DFT results

According to r2SCAN+rVV10, the reaction O-H* + ZrCp(NMe2)3 → O-Zr(C5H5)(NMe2)2* + HNMe2 (ZrCp(NMe2)3 = (cyclopentadienyl)tris(dimethylamido)zirconium) at a full inhibitor layer of (dimethylamino)trimethylsilane (bound by SiMe3(NMe2) + H* → SiC3H9* + C2H7N; 2.5 per nm²), less one molecule per cell, on amorphous HfO2 with 6.7 OH per nm² (1.19 nm² cell) (remark: an unconfirmed saddle; one patch of a glass that a learned potential made) has a transition-state H–N distance (reacting atoms) of 1.89 angstrom, a transition-state Zr–O distance (reacting atoms) of 2.91 angstrom, a transition-state O–H distance (reacting atoms) of 1.00 angstrom and a transition-state Zr–N distance (reacting atoms) of 2.19 angstrom.